{"formula": "Co at the Σ3 (111)[1-10] symmetric tilt grain boundary in bcc W", "case": "interstitial, 2.87 solute atoms per nm²", "xc": "r2SCAN", "minimum Co-W distance [Å]": 2.27, "net Bader charge of the Co solute atom [e]": -0.69, "increase in normal expansion over the pure, solute-free grain boundary [Å]": 0.27}